Task: estimate the r2SCAN+rVV10 result for C5H13N3O3 (P-1) (+2% biaxial strain in the (001) plane).
Answer: calculated band-gap energy 4.2 eV

Q: What does r2SCAN0 give for triclinic In$_3$Ga$_3$NP$_4$As (P1, no. 1) (+1.5% biaxial strain parallel to (010))?
A: The calculated direct gap E$_g$,dir is 1.700 eV.

Q: What does TASK give for trigonal Cr$_3$NbHf$_2$N$_6$ (P3m1, no. 156)?
A: The DOS within ~0.4 eV of E$_F$ is 0.278 states/eV per atom, the spin polarisation near the Fermi level is 14.72 % and the maximum spin magnetic moment on a single atom is 3.056 μB.

Task: estimate the SevenNet-l3i5 (machine-learned potential) result for hexagonal CaBi$_2$HfO$_6$ (P-6m2, no. 187).
Answer: ΔH$_f$ -2.1 eV atom⁻¹

Q: What does DFT-HSE06 give for tetragonal AuHg$_2$AlSe$_4$ (I-42m, no. 121)?
A: The calculated direct gap E$_g$,dir is 0.373 eV.

Q: What does DD-r2SCANH give for rhombohedral BaNiF$_6$ (R-3m, no. 166) (+4.5% biaxial strain parallel to (0001))?
A: The calculated direct gap E$_g$,dir is 6.234 eV.

Q: What does HISS give for monoclinic Mn$_4$P$_3$ (C2/m, no. 12)?
A: The DOS within ~0.4 eV of E$_F$ is 0.300 states/eV per atom, the spin polarisation near the Fermi level is -24.03 % and the maximum spin magnetic moment on a single atom is 3.487 μB.

Q: What does MACE-MPA-0 (machine-learned potential) give for NiAl2S4 (C2/m)?
A: The bulk modulus B is 76 GPa.

Q: What does DFT-PBEsol give for orthorhombic Co$_3$Pt$_2$PdNi$_2$ (Pmmm, no. 47)?
A: The ΔH$_f$ is 0.0 eV atom⁻¹.

Task: estimate the DFT-r2SCAN result for orthorhombic Ga$_4$AlAs$_2$Sb$_3$ (Imm2, no. 44) (-1% biaxial strain parallel to (100)).
Answer: V/N 26 Å³ per atom

Task: estimate the PET-OMat-S (machine-learned potential) result for tetragonal YCoIn$_5$ (P4/mmm, no. 123) (+1.6% uniaxial strain parallel to [001]).
Answer: V/N 23 Å³ per atom

Task: estimate the DFT-PBEsol result for RuFeP4 (P2/m) (-1% biaxial strain in the (001) plane) (remark: doubtful: the gap is so narrow that the bands may be inverted).
Answer: hole eff. mass (directional harmonic avg.) 0.364 mₑ

Task: estimate the HISS result for monoclinic Ni$_3$Zn$_2$PtCu$_9$ (Cm, no. 8).
Answer: DOS within ~0.4 eV of E$_F$ 0.313 states/eV per atom

Task: estimate the r2SCAN+D3(BJ) result for triclinic C$_6$H$_6$In$_2$F$_2$O$_4$ (P-1, no. 2).
Answer: m$_e$* 0.96 mₑ

Task: estimate the DFT-PBEsol result for trigonal Ba$_3$Mg$_2$Cu$_2$Bi$_4$ (P-3m1, no. 164) (-2% biaxial strain parallel to (0001)).
Answer: V/N 30 Å³ per atom

Task: estimate the MS-B86bl result for tetragonal MgSc$_2$Se$_4$ (P-42m, no. 111).
Answer: m$_e$* 1.73 mₑ